Zn$_{5}$CuPt$_{2}$ [I4/mmm] / r²SCAN / 5d orbital population per Pt atom (occupied states): 9.4 / Pt 5d-band center vs. E$_{F}$ (occupied states): -3.52 eV / 3d orbital population per Cu atom (occupied states): 9.8 / Cu 3d-band center vs. E$_{F}$ (occupied states): -3.31 eV / 3d orbital population per Zn atom (occupied states): 10 / Zn 3d-band center vs. E$_{F}$ (occupied states): -7.75 eV